First-principles data

monoclinic HfO2 in P21/c, Sn on Hf's site next to interstitial Li, charge 0, spin 1/2, about C1 symmetry, nucleus: O with 1 Li at 2.07 Å, 3 Hf at 2.17 to 2.20 Å and 1 Sn at 2.45 Å, 2.45 Å from the atom with the most spin by r2SCAN on HSE06 geometries (remark: this charge is never the stable one; in a test radical the isotropic part was over 25% off the all-electron value) => ¹⁷O hyperfine coupling (Axx + Ayy + Azz)/3 -93.7 MHz, uniaxial hyperfine constant b of the oxygen-17 nucleus (A∥ = a + 2b) -11.3 MHz
α-aluminium oxide in R-3c, No. 167, (C(O) + Mg(Al)) complex, charge -1, spin 1, about C1 symmetry, nucleus: O with 4 Al at 1.85 to 1.97 Å, 2.69 Å from the atom with the most spin by DD-PBE0 on HSE06 geometries => ¹⁷O hyperfine coupling (Axx + Ayy + Azz)/3 -14.9 MHz, uniaxial hyperfine constant b of the oxygen-17 nucleus (A∥ = a + 2b) -3.31 MHz, ¹⁷O CQ 2.20 MHz, Voronoi spin population of the atom 0.042 electrons